| Crystal | Symmetry | Case | Theory | Remark | Result |
|---|---|---|---|---|---|
| cubic AsRhTi | F4̄3m | (110)-oriented surface, 4.1 Å thick | HSE06+BSE | - | EB of the lowest-lying direct exciton 0.375 eV; energy of the lowest optically active exciton 0.842 eV |
| trigonal Co₂La₆Rh | P3̄1m | - | DFT-r2SCAN | - | lattice parameter a 7.119 Å; lattice constant c 6.714 Å; mass density 5.940 g cm⁻³; average distance from each atom to its closest neighbor 2.771 Å; smallest interatomic separation 2.761 Å |
| TiNb2C | P63/mmc | - | SevenNet-0 (machine-learned potential) | - | polycrystalline shear modulus in the Voigt-Reuss-Hill approximation 40.39 GPa; polycrystalline Young's modulus (Hill) 112.5 GPa; C11 264.4 GPa; C12 149.4 GPa; C13 131.1 GPa; C33 228.5 GPa |
| rhombohedral Ga₂I₆Sn | R3 | free-standing 2D crystal, 2L | GLLB-SC | - | calculated min. direct gap 3.281 eV |
| rhombohedral CSc₅ | R3̄m | - | DFT-PBEsol | without LO-TO splitting | highest optical phonon frequency at Γ 496 cm^-1 |
| NbMo2S5Se | Cm | sheet, 2 layers | r2SCAN+D3(BJ) | - | calculated electronic band gap 0.00 eV |
| TiIrPdCu | F-43m | (110) surface, 8.5 Å film | HSE12s | doubtful: it includes the strain energy of another functional's geometry | surface energy γ 2.06 J/m^2 |
| V2AlC MAX phase | P63/mmc | - | DFT-PBEsol | - | density of electronic states g(E) within roughly 0.4 eV on either side of the Fermi level 0.546 states/eV per atom |